| compound | symmetry | system | method | remark | result | expt. |
|---|---|---|---|---|---|---|
| rhombohedral ZnAlPS | R3m | - | mBJ | - | theoretical smallest direct gap 3.429 eV | - |
| tetragonal Zr4CdGa intermetallic | I422 | +2% strain along [110], no Poisson relaxation | DFT (r2SCAN) | - | mean distance to the nearest neighbour 2.867 Å; shortest distance from Ga to its first shell of neighbours 2.665 Å; longest distance from Ga to its first shell of neighbours 2.999 Å | - |
| CsCl-type NiMn | - | +1.6% uniaxial strain parallel to [110] | r2SCAN-L | - | density of states within about 0.2 eV of the Fermi level 0.636 states/eV per atom; mean Fermi velocity 3.589 10⁵ m/s; spin polarisation near the Fermi level -53.78 %; largest spin moment on one atom 3.699 μB; energy relative to the unstrained cell -1.148 meV/atom; uniaxial stress, positive in tension 1.421 GPa | - |
| LiPd2Ni9 | P-3m1 | - | DFT (PBEsol) | - | bulk modulus 194 GPa | - |
| tetragonal CsMg4Bi3 intermetallic | P4/mmm | - | MACE-MPA-0 (machine-learned potential) | - | energy of formation -0.35 eV/atom | - |
| tetragonal TaNbRu4Ni2 intermetallic | I4/mmm | - | DFT (PBEsol) | - | density of states within about 0.2 eV of the Fermi level 0.838 states/eV per atom | - |
| tetragonal ZnPbP2 (zinc lead phosphide) | I-42d | - | rMS-RPBEl | - | volume 24.4 Å³/atom | - |
| tetragonal AgLaCu intermetallic | P4/nmm | - | optB88-vdW | - | volume 22.8 Å³/atom | - |
| orthorhombic Zr4CoCu intermetallic | Cmmm | - | HISS | - | density of states within about 0.2 eV of the Fermi level 0.411 states/eV per atom | - |
| rhombohedral V4SiGe3 | R3 | - | LAK | doubtful: it includes the strain energy of another functional's geometry | energy of mixing from VGe and VSi in the P213 structure 7.965 meV/atom | - |
| tetragonal HfIr2Ga intermetallic | I4/mmm | -1.6% isotropic strain within the (001) plane | DFT (r2SCAN) | - | volume 15.3 Å³/atom | - |
| orthorhombic BaIrRhB2 (barium iridium rhodium boride) | F222 | - | hybrid DFT (HSE06) | - | theoretical band gap 0.00 eV | - |
| orthorhombic K4IBrCl2F4 | Amm2 | -1.5% isotropic strain within the (001) plane | PET-OMAD-S (machine-learned potential) | - | volume 23.2 Å³/atom | - |
| cubic Ba2CuIn intermetallic | Fm-3m | - | DFT (LDA) | - | volume 31.7 Å³/atom | - |
| tetragonal CuAlTe2 (copper aluminum telluride) | I-42d | - | DFT (PBEsol) | - | lattice constant a 5.998 Å; lattice constant c 11.95 Å; density 5.343 g/cm³; mean distance to the nearest neighbour 2.573 Å; shortest distance from Te to its first shell of neighbours 2.551 Å; longest distance from Te to its first shell of neighbours 2.638 Å | a = 5.96, c = 11.77 Å (chalcopyrite, 298 K), density = 5.5 g/cm³ (chalcopyrite) |
| CsKNa2Se2 | P4mm | - | DFT (PBEsol) | - | energy of formation -1.08 eV/atom | - |